[PBEsol on HSE06 geometries] wurtzite ZnO [P63mc, #186], palladium replacing zinc (Pd_Zn), charge -1, spin 1/2, about Cs symmetry, nucleus: Zn with 4 O at 1.95 to 1.98 Å, 2.96 Å from the atom with the most spin, mean of 2 alike (remark: the isotropic part lacks core polarization): isotropic part of the zinc-67 hyperfine coupling = -4.25 MHz, ⁶⁷Zn dipolar hyperfine coupling T (A∥ = a_iso + 2T) = -0.92 MHz